Simulation summary

When ordered CdTe₀.₅S₀.₅ (space group I4̄2d) (at 300 K) is calculated with r²SCAN+rVV10, the phonon frequency at which cumulative κ_lat reaches 50% of the total is 24 cm-1 and the phonon frequency at which cumulative κ_lat reaches 90% of the total is 67 cm-1.

When double perovskite calcium magnesium tungstate (at 600 K) is calculated with DFT (r2SCAN), the phonon frequency at which cumulative κ_lat reaches 50% of the total is 73 cm-1 and the phonon frequency at which cumulative κ_lat reaches 90% of the total is 290 cm-1.

When AuScS₂ (space group R3̄m) (at 600 K) is calculated with DFT (r2SCAN), the phonon frequency at which cumulative κ_lat reaches 50% of the total is 45 cm-1 and the phonon frequency at which cumulative κ_lat reaches 90% of the total is 181 cm-1.

We ran DFT (r2SCAN) on K₅La₄Si₄O₁₆F (space group I4̄) (at 600 K) and found that its phonon frequency at which cumulative κ_lat reaches 50% of the total is 52 cm-1 and its phonon frequency at which cumulative κ_lat reaches 90% of the total is 190 cm-1.

We ran r²SCAN+rVV10 on Zn2SnSe4 (space group I-42m) (at 600 K) and found that its phonon frequency at which cumulative κ_lat reaches 50% of the total is 36 cm-1 and its phonon frequency at which cumulative κ_lat reaches 90% of the total is 71 cm-1.

When La₆MgGe₂S₁₄ (space group P3) (at 300 K) is calculated with DFT (r2SCAN), the phonon frequency at which cumulative κ_lat reaches 50% of the total is 36 cm-1 and the phonon frequency at which cumulative κ_lat reaches 90% of the total is 73 cm-1.

We ran r²SCAN+rVV10 on ScSb₃Te₆ (space group R3̄m) (at 300 K) and found that its phonon frequency at which cumulative κ_lat reaches 50% of the total is 24 cm-1 and its phonon frequency at which cumulative κ_lat reaches 90% of the total is 69 cm-1.

When marcasite-type ruthenium diphosphide (space group Pnnm) (at 300 K) is calculated with DFT (r2SCAN), the phonon frequency at which cumulative κ_lat reaches 50% of the total is 120 cm-1 and the phonon frequency at which cumulative κ_lat reaches 90% of the total is 267 cm-1.

When Mg2V3O8 (space group C2/m) (at 300 K) is calculated with r²SCAN+U, the phonon frequency at which cumulative κ_lat reaches 50% of the total is 84 cm-1 and the phonon frequency at which cumulative κ_lat reaches 90% of the total is 214 cm-1.

When SrMnO₂I (space group Cmcm) (at 600 K) is calculated with r²SCAN+U, the phonon frequency at which cumulative κ_lat reaches 50% of the total is 129 cm-1 and the phonon frequency at which cumulative κ_lat reaches 90% of the total is 509 cm-1.

When Ca₂ZnHfS₅ (space group Cmc2₁) (at 300 K) is calculated with DFT (r2SCAN), the phonon frequency at which cumulative κ_lat reaches 50% of the total is 45 cm-1 and the phonon frequency at which cumulative κ_lat reaches 90% of the total is 146 cm-1.

We ran r²SCAN+rVV10 on Ba₂SrAl₂As₄ (space group C2/m) (at 600 K) and found that its phonon frequency at which cumulative κ_lat reaches 50% of the total is 44 cm-1 and its phonon frequency at which cumulative κ_lat reaches 90% of the total is 120 cm-1.

We ran DFT (r2SCAN) on GaAlS₃ (space group Cc) (at 300 K) and found that its phonon frequency at which cumulative κ_lat reaches 50% of the total is 48 cm-1 and its phonon frequency at which cumulative κ_lat reaches 90% of the total is 104 cm-1.

We ran DFT (r2SCAN) on SmBi2O4Br (space group P4/mmm) (at 600 K) and found that its phonon frequency at which cumulative κ_lat reaches 50% of the total is 52 cm-1 and its phonon frequency at which cumulative κ_lat reaches 90% of the total is 306 cm-1.

We ran r²SCAN+U on BiFe2InO6 (space group R3) (at 300 K) and found that its phonon frequency at which cumulative κ_lat reaches 50% of the total is 44 cm-1 and its phonon frequency at which cumulative κ_lat reaches 90% of the total is 138 cm-1.

When Cd2SnGeP4 (space group I-4) (at 600 K) is calculated with DFT (r2SCAN), the phonon frequency at which cumulative κ_lat reaches 50% of the total is 37 cm-1 and the phonon frequency at which cumulative κ_lat reaches 90% of the total is 80 cm-1.